Computed values

amorphous InGaZnO4, O atom (bonded to 3 In and 1 Zn; 3.41 Å from the defect) at an O vacancy (charge 0; the missing O was bonded to 2 Ga and 1 Zn; nearest metals Ga at 1.6 Å, Ga at 1.6 Å, Zn at 2.0 Å, Zn at 3.8 Å and In at 3.8 Å) | r2SCAN (remark: such values missed their lab check; a learned potential made the glass) | quadrupole coupling C_Q of ¹⁷O: 2.51 MHz | field-gradient asymmetry η: 0.21